We ran r²SCAN on Sr2Pt3CuGa4 [P-4m2] and found that its 450 nm reflectance is 60 %, its 550 nm reflectance is 61 %, its 633 nm reflectance is 65 % and its 650 nm reflectance is 66 %.